Calculated properties

* gas-phase ligand-exchange reaction GaH(CH3)2 + AlH3 → GaH2(CH3) + AlH2(CH3): PBE0-D3(BJ)//ωB97X-D3(BJ) (remark: not checked against measurements) relative enthalpy ΔH of the singlet TS in step 2 of 2 at 298 K (separated reactants as zero) -63.8 kJ/mol
* gas-phase ligand exchange VOCl3 + Al(N(CH3)2)3 → VO(N(CH3)2)Cl2 + Al(N(CH3)2)2Cl: ωB97M-V//ωB97X-D3(BJ) (remark: not checked against measurements; one step's saddle wasn't found in DFT) relative enthalpy ΔH of the singlet TS in step 1 of 2 at 298 K (separated reactants as zero) -44.9 kJ/mol
* gas-phase oxygen transfer Ir(hfac)(CO)2 + N2O → IrO(hfac)(CO)2 + N2, hfac: hexafluoroacetylacetonate: ωB97M-V//ωB97X-D3(BJ) (remark: this method missed its lab check on activation energies; a far lower saddle may exist) relative enthalpy ΔH of the singlet TS in step 2 of 2 at 298 K (separated reactants as zero) 180.2 kJ/mol
* the gas-phase protolysis Sc(Me-amd)Cp2 + HCl → ScCp2Cl + HMe-amd, HMe-amd: N,N'-dimethylacetamidine, Me-amd: N,N'-dimethylacetamidinate: ωB97M-V//ωB97X-D3(BJ) (remark: this method missed its lab check on activation energies) relative enthalpy ΔH of the singlet TS in step 2 of 2 at 298 K (separated reactants as zero) -17.1 kJ/mol
* gas-phase ligand-exchange reaction HfF4 + SnCl4 → HfClF3 + SnCl3F: ωB97M-V//ωB97X-D3(BJ) (remark: not checked against measurements) relative enthalpy ΔH of the singlet TS in step 1 of 2 at 298 K (separated reactants as zero) -12.5 kJ/mol
* insertion channel of the gas-phase SiHCl + HfF4 reaction leading to Hf(SiHClF)F3: CCSD(T)//ωB97X-D3(BJ) (remark: the same calculation in ωB97M-V missed its lab check on activation energies; its basis overbinds saddles with such heavy atoms, so the barrier is probably too low) relative enthalpy ΔH of the singlet TS in step 2 of 2 at 298 K (separated reactants as zero) -74.6 kJ/mol
* insertion channel of the gas-phase SiF2 + CoCl2 reaction leading to Co(SiClF2)Cl: PW6B95-D3(BJ)//ωB97X-D3(BJ) (remark: the same calculation in ωB97M-V missed its lab check on activation energies) H(TS) − H(separated reactants) at 298 K, quartet path, step 2 of 2 -87.6 kJ/mol
* gas-phase ligand exchange Rh(acac)(cod) + AlCl3 → Rh(cod)Cl + Al(acac)Cl2, acac: acetylacetonate, cod: 1,5-cyclooctadiene: PBE0-D3(BJ)//ωB97X-D3(BJ) (remark: not checked against measurements; a lower saddle may exist; a far lower saddle may exist) relative enthalpy ΔH of the singlet TS in step 1 of 2 at 298 K (separated reactants as zero) -38.6 kJ/mol
* gas-phase reaction of Pt(CH3)2(cod) with Si2Cl6 giving Pt(SiCl3)(CH3)(cod) and SiCl3CH3, cod: 1,5-cyclooctadiene: ωB97M-V//ωB97X-D3(BJ) (remark: not checked against measurements; part of the path wasn't followed, so the barrier may be higher) relative enthalpy ΔH of the singlet TS in step 1 of 2 at 298 K (separated reactants as zero) 120.6 kJ/mol
* gas-phase ligand-exchange reaction IrCl(CO)3 + Si2H6 → IrH(CO)3 + SiH3SiH2Cl: PW6B95-D3(BJ)//ωB97X-D3(BJ) (remark: not checked against measurements) relative enthalpy ΔH of the singlet TS in step 2 of 2 at 298 K (separated reactants as zero) 38.6 kJ/mol
* gas-phase reaction CoCp2 + Si(OCH3)(OSiH3)3 → Co(CH3O)Cp + Si(OSiH3)3(cyclo[CHCHCHCHCH]), second reactant: a molecular model of a methoxy group; surface modeled: silica: PW6B95-D3(BJ)//ωB97X-D3(BJ) (remark: not checked against measurements; another of the model's groups binds in the highest saddle, which may lie too low; spin-contaminated) enthalpy of TS 2 of 2 at 298 K relative to the separated reactants, doublet surface 189.5 kJ/mol
* gas-phase ligand-exchange reaction SiH2I2 + In(CH3)3 → SiHI2CH3 + InH(CH3)2: CCSD(T)//ωB97X-D3(BJ) (remark: not checked against measurements; part of the path wasn't followed, so the barrier may be higher; its basis overbinds saddles with such heavy atoms, so the barrier is probably too low) relative enthalpy ΔH of the singlet TS at 298 K (separated reactants as zero) 65.8 kJ/mol
* the gas-phase oxygen transfer IrH(PF3)3 + N2O → IrH(O)(PF3)3 + N2: PBE0-D3(BJ)//ωB97X-D3(BJ) (remark: the same calculation in ωB97M-V missed its lab check on activation energies; strong spin-orbit coupling is left out; a far lower saddle may exist) relative enthalpy of the triplet transition state for step 1 of 2 at 298 K (separated reactants = 0) 221.1 kJ/mol
* formation of HfI3 and SiCl3I from HfI4 and SiCl3 via gas-phase abstraction: PBE0-D3(BJ)//ωB97X-D3(BJ) (remark: the same calculation in ωB97M-V missed its lab check on activation energies; the saddle lies below the separated products; part of the path wasn't followed, so the barrier may be higher; strong spin-orbit coupling is left out) transition-state enthalpy at 298 K (relative to the separated reactants, doublet path) 8.9 kJ/mol
* gas-phase ligand-exchange reaction MoO2I2 + BCl3 → MoO2ClI + BCl2I: PW6B95-D3(BJ)//ωB97X-D3(BJ) (remark: not checked against measurements; a lower saddle may exist) relative enthalpy ΔH of the singlet TS in step 2 of 2 at 298 K (separated reactants as zero) 60.5 kJ/mol
* gas-phase ligand exchange Ni(Me-amd)2 + SiH2Cl2 → Ni(Me-amd)Cl + SiH2ClN(C(CH3)(NCH3))(CH3), Me-amd: N,N'-dimethylacetamidinate: PW6B95-D3(BJ)//ωB97X-D3(BJ) (remark: not checked against measurements; the saddle lies below the separated products; spin-contaminated; part of the path wasn't followed, so the barrier may be higher) relative enthalpy ΔH of the singlet TS at 298 K (separated reactants as zero) -27.3 kJ/mol
* gas-phase oxygen transfer Ir(EtCp)(CO) + N2O → IrO(EtCp)(CO) + N2: PW6B95-D3(BJ)//ωB97X-D3(BJ) (remark: the same calculation in ωB97M-V missed its lab check on activation energies; strong spin-orbit coupling is left out; a far lower saddle may exist) relative enthalpy ΔH of the singlet TS in step 1 of 2 at 298 K (separated reactants as zero) -34.8 kJ/mol
* bimolecular gas-phase addition step BCl3 + VOCl3 → V(BCl2O)Cl4: CCSD(T)//ωB97X-D3(BJ) (remark: not checked against measurements; its basis overbinds saddles with such heavy atoms, so the barrier is probably too low) relative enthalpy ΔH of the singlet TS in step 2 of 2 at 298 K (separated reactants as zero) 60.0 kJ/mol
* gas-phase ligand metathesis Ti(N(CH3)2)4 + SiH2I2 ⟶ Ti(N(CH3)2)3I + SiH2IN(CH3)2: PBE0-D3(BJ)//ωB97X-D3(BJ) (remark: not checked against measurements; part of the path wasn't followed, so the barrier may be higher) relative enthalpy ΔH of the singlet TS at 298 K (separated reactants as zero) -16.8 kJ/mol
* gas-phase ligand-exchange reaction WO2(C2H5)Cl + Zn(C2H5)2 → WO2(C2H5)2 + Zn(C2H5)Cl: ωB97M-V//ωB97X-D3(BJ) (remark: not checked against measurements; DFT didn't confirm the whole path; the saddle lies below the separated products; part of the path wasn't followed, so the barrier may be higher) relative enthalpy ΔH of the singlet TS at 298 K (separated reactants as zero) -52.0 kJ/mol
* gas-phase ligand exchange Rh(MeCp)(chd) + AlCl3 → Rh(chd)Cl + Al(MeCp)Cl2, chd: 1,3-cyclohexadiene: ωB97M-V//ωB97X-D3(BJ) (remark: not checked against measurements; one step's saddle wasn't found in DFT) relative enthalpy ΔH of the singlet TS in step 1 of 2 at 298 K (separated reactants as zero) -18.8 kJ/mol
* gas-phase ligand-exchange reaction IrCl3 + SiH2Cl2 → IrHCl2 + SiHCl3: ωB97M-V//ωB97X-D3(BJ) (remark: not checked against measurements; strong spin-orbit coupling is left out) relative enthalpy of the triplet transition state for step 2 of 2 at 298 K (separated reactants = 0) -65.6 kJ/mol
* gas-phase ligand-exchange reaction WOCl4 + In(CH3)3 → WO(CH3)Cl3 + In(CH3)2Cl: r2SCAN-D4//ωB97X-D3(BJ) (remark: not checked against measurements) relative enthalpy ΔH of the singlet TS in step 1 of 2 at 298 K (separated reactants as zero) -16.6 kJ/mol
* the gas-phase ligand exchange Ru(MeCp)2 + Al(CH3)3 → Ru(MeCp)(CH3) + Al(MeCp)(CH3)2: PW6B95-D3(BJ)//ωB97X-D3(BJ) (remark: not checked against measurements; one step's saddle wasn't found in DFT) relative enthalpy ΔH of the singlet TS in step 1 of 2 at 298 K (separated reactants as zero) 127.0 kJ/mol